Relaxed structures from a DFT study of the gas-phase protolysis GaF3 + PH3 → Ga(PH2)F2 + HF

They can include metastable forms and fragments. Learned potentials proposed many of the starting structures.

A free molecule (2 F, 1 Ga, 2 H and 1 P atoms, singlet), relaxed in ωB97X-D3(BJ):
6
pbc="F F F"
Ga -0.561 -0.007 -0.678
F -2.005 -0.995 -0.679
F -0.075 0.447 -2.296
P 0.495 0.695 1.205
H 0.375 -0.584 1.808
H 1.772 0.444 0.64

The reactants' complex (3 F, 1 Ga, 3 H and 1 P atoms, singlet), relaxed in ωB97X-D3(BJ):
8
pbc="F F F"
Ga -0.591 1.21 -0.031
F -2.224 0.762 0.455
F -0.351 1.632 -1.723
F 0.38 2.078 1.154
P 0.49 -0.995 0.026
H -0.064 -1.984 -0.803
H 0.515 -1.655 1.267
H 1.844 -1.047 -0.345
